First-principles data

[DFT-r2SCAN] MoO2 (I4/m): ρ_calc = 5.89 g/cm³, decomposition energy (negative if stable) = 212 meV/atom, cohesive energy per atom = 5.67 eV/atom, N(E_F) = 0.11 per eV per atom; vs experimental value: MoO2 (P21/c): cohesive energy 6 eV per atom (heat of atomization of crystalline solid); MoO2 (distorted rutile, P21/c): density 6.47 g/cm³